First-principles data

* amorphous InGaZnO4, O atom (bonded to 2 In and 1 Zn; 3.47 Å from the defect) at interstitial H (charge -1; as H on metal; nearest metals Zn at 1.6 Å, Zn at 1.7 Å, Zn at 3.0 Å, Ga at 3.1 Å and Zn at 3.2 Å): r²SCAN (remark: not checked against measurements; a learned potential made the glass; usually not the lowest form at this charge; without the cell's charged background, about 0.2 eV higher per unit of positive charge; with the core hole its sign may differ) initial-state O 1s binding energy relative to the average for oxygen in the defect-free film -0.58 eV, defect-induced initial-state shift in the O 1s binding energy of the same atom -0.08 eV
* Ti(CH3NCH2)(N(CH3)2)Cl2 on the TiN(100) surface terminated by both N and Ti: rev-vdW-DF2 q_ads (Bader) -0.93 e, ΔWF on adsorption, 1.07 nm² per adsorbate 0.54 eV, highest harmonic vibrational frequency of the adsorbate 3061 cm^-1
* the reaction HF* → F* + H* on Ni/Si-terminated NiSi(010) (axes b < a < c): r²SCAN+rVV10//rev-vdW-DF2 (remark: not checked against measurements) reaction energy with each species adsorbed separately -2.12 eV
* perovskite (BaTiO3)_8 containing 2 substitutional Zr at Ti positions, solid solution modeled by a single SQS, zero applied stress, Cm space group, a ≤ b ≤ c in pseudocubic notation: PBEsol (remark: not checked against measurements; includes local shifts around the defects) avg. Ti polar shift ∥ a 0.078 angstrom, avg. Ti polar shift ∥ b 0.078 angstrom, average polar shift of Ti in the c direction 0.179 angstrom
* clean Ge(100)-p(2×2) surface with asymmetric dimers, C atom (in C2H5Zn; bonded to 3 H and C) of reacted ZnEt2 (split into C2H5Zn (on Ge) and C2H5 (on Ge)), 0.78 nm⁻² coverage: PBEsol ΔSCF on r²SCAN+rVV10 geometries (remark: not checked against measurements; other products may be lower) core-level C 1s binding-energy shift (relative to C bonded to 3 H and C in gaseous ZnEt2) -1.33 eV
* (H2)_i in amorphous In–Ga–Zn–O (In:Ga:Zn = 1:4:1), averaged over sites bordering voids: HISS + transition-state theory with r²SCAN prefactors (remark: a learned potential made the glass; not checked against measurements) log10 of the per-second rate of H2 relocation over the lowest barrier, 0 charge state, 100 °C -3.4, log10 of the per-second rate of H2 relocation over the lowest barrier, 0 charge state, 250 °C 1.1, log10 of the per-second rate of H2 relocation over the lowest barrier, 0 charge state, 400 °C 3.6
* bare (-111) surface of monoclinic ZrO2, etch step CH2F2(g) → CH2F (on 1 O) + F (on 1 Zr) (CH2F2 breaking its C-F bond), 1.33 nm² supercell: r²SCAN+rVV10 barrier ZPE correction (referenced to the adsorbed initial state) -0.05 eV, zero-point vibrational energy (ZPVE) contribution to the transition state energy relative to isolated reactants -0.01 eV, ΔE_ZPE of adsorption into the pre-reaction state 0.05 eV, zero-point vibrational energy (ZPVE) contribution to the reaction energy from isolated reactants to product 0.02 eV
* a-Si3N4 slab terminated by NH2 (4.3 nm⁻²) and NH (4.3 nm⁻²), reaction N-H* + CoCp2 → N-Co(C5H5)* + CpH (CoCp2 = bis(cyclopentadienyl)cobalt), 1.16 nm² surface unit cell: HSE06-D3(BJ)//r²SCAN+rVV10 (remark: not checked against measurements; its edge-sharing tetrahedra may be unusually reactive; one patch of a glass that a learned potential made; the slab has a lower form) ΔE_rxn (separated reactants → adsorbed products) -0.13 eV, ΔEr for non-interacting reactants going to non-interacting products, with the surface annealed 0.51 eV
* bare molybdenum(110), MoO2Br2 adsorbed on a full inhibitor layer of acetylacetone (enol) (bound by Hacac → C5H7O2* + ½ H2; 3.3 per nm²), less one molecule per cell,, 1.54 nm² surface unit cell: transition-state theory on rev-vdW-DF2//r²SCAN+rVV10 (remark: not checked against measurements; with estimated vibrations) Arrhenius activation energy of molecular desorption at 400 °C 3.92 eV, log10 of the molecular desorption rate constant in s⁻¹ at 250 °C -19.6, log10 of the molecular desorption rate constant in s⁻¹ at 400 °C -11.2, log10 of the molecular desorption rate constant in s⁻¹ at 550 °C -5.8
* amorphous HfO2 with 6.7×10¹⁴ OH/cm², (cyclopentadienyl)tris(dimethylamido)hafnium adsorbed on a full inhibitor layer of HCOOH (bound by HCOOH + OH* → CHO2* + H2O; 6.7 per nm²), 1.19 nm² surface unit cell: r²SCAN+rVV10 (remark: one patch of a glass that a learned potential made) d(N_mol···H_inh), shortest 2.29 angstrom, vertical distance of the precursor's Hf above the undisturbed layer's highest heavy atom 2.6 angstrom, Bader charge of the adsorbate 0.06 e
* 4H-SiC(0001), with one OH on each top Si atom, reaction O-H* + SiMe3(NMe2) → O-SiMe3* + HNMe2 (first ligand exchange), 0.98 nm² cell: ωB97M-V//r²SCAN+rVV10 with a CCSD(T) cluster correction (remark: r2SCAN+rVV10 missed its lab check on barriers; on the hexagonally stacked one of this polytype's two terraces) activation barrier relative to the adsorbed state 1.69 eV, apparent activation energy (TS relative to the separated reactants) 1.03 eV, reverse reaction barrier relative to the adsorbed product state 2.18 eV, overall reaction barrier, maximum energy rise from any state to a subsequent state, including product desorption 1.69 eV
* ordered Hf0.5Zr0.5O2 (Pc, no. 7), defect pair of interstitial hydrogen and interstitial hydrogen, polar orthorhombic phase, Hf and Zr in alternate (001) planes, charge 0, atom: Zr with 7 O at 2.07 to 2.37 Å and 2 H at 2.08 to 2.30 Å, 2.1 Å from the defect: r²SCAN ground-state Bader charge of Zr 2.65 e, Bader charge difference Δq of Zr (defective minus pristine crystal) -0.02 e
* V_N near the SiO2/Si3N4 interface, z = 1.1 Å into a-SiO2 (z = 0 at interface 1), bonding neighbors: 3 Si, EF = 0 at the a-Si3N4 VBM, N2 molecules as chemical potential reference: HISS (remark: one site in one model; probably a metastable form; not checked against measurements) formation energy, charge state 0 4.40 eV
* Ni5Al3 (Cmmm, no. 65), interstitial nitrogen, a < b setting: RPBE + defect scattering theory (remark: not checked against measurements) orientationally averaged specific residual resistivity (dilute limit) 26.1 μΩ cm per at.%
* NH adsorbed on Ir(111) precovered with 5.8 NH per nm², 1.03 nm² cell: rev-vdW-DF2 q_ads (Bader) -0.56 e, work function change upon adsorption, ΔΦ -0.32 eV, highest harmonic vibrational frequency of the adsorbate 3349 cm^-1
* a C dangling bond (backed by three C, a C on a Si site of the top layer) near the interface of SiO2 on the polar faces of 4H-SiC (model 4), 0.9 Å into the 4H-SiC from interface 1, the Si face, (0001), of 4H-SiC against SiO2, total charge 0, reaction: C-H + H2O → C-OH + H2: HSE06 (remark: one path at one site in one model; not checked against measurements) initial state (IS) energy with the noninteracting neutral passivated defect and H2O gas molecule as the reference 0.29 eV, ΔETS relative to a lone neutral passivated DB and H2O gas 5.12 eV